Calculated properties

When a (100)-oriented SnPtO4 surface in Cmmm, No. 65 (slab thickness = 6.5 Å) is calculated with rSCAN, the computed energy band gap is 0.52 eV.
We ran HISS on MoPt2Cu in P4/mmm and found that its computed energy band gap is 0.00 eV.